DFT results

G₀W₀@r²SCAN, with spin-orbit coupling where it matters, averaged at 300 K, over all directions predicts that CSi (space group #173) (start: r²SCAN, carriers: holes) has an average effective mass of holes in one-shot GW of 0.64 m_0. As measured, CSi (4H, P63mc) has a hole mass of 1 m_e (300 K).